SrMg<sub>5</sub>Au<sub>3</sub> [Cmcm] by r2SCAN => electrons per atom (filled shells, Au 5d) 9.8, band centre from the Fermi level (filled shells, Au 5d) -5.01 eV
Gd<sub>3</sub>CoAl<sub>3</sub>Ge<sub>2</sub> [P-62m] by r2SCAN => formation energy -0.72 eV per atom
Ni<sub>6</sub>ZnIn [P4/mmm] by r2SCAN => nearest neighbours (Ni–Ni) 2.48 Å, nearest neighbours (Ni–Zn) 2.48 Å, nearest neighbours (Ni–In) 2.57 Å
La2Mg3Cu2Al [Cm] by r2SCAN => unscreened plasma energy of free electrons 3.08 eV, least unscreened plasma energy over polarisations 2.73 eV, lowest plasmon 11.92 eV, plasmonic quality −ε1/ε2 at 633 nm 0.32, sunlight absorbed by an opaque piece 36 %, daylight through a 10 nm film 19 %
KBSe<sub>4</sub> [C2/c] by r2SCAN+rVV10 => quadrupole coupling size (B) 0.281 MHz, highest NQR line (B) 0.142 MHz
CaPd<sub>2</sub>SnSb [P4/nmm] by r2SCAN => field gradient Vzz (Sb) 1.45 ×10²¹ V/m², field gradient's asymmetry (Sb) 0.00, quadrupole coupling size (Sb) 19.1 MHz, highest NQR line (Sb) 5.72 MHz
C<sub>10</sub>H<sub>6</sub>Br<sub>2</sub>O<sub>2</sub>S<sub>3</sub> [P-1] by r2SCAN+rVV10 => electron effective mass 4.60 electron masses
C<sub>10</sub>H<sub>12</sub>ClNO [P-1] by HSE06 => computed band gap 4.41 eV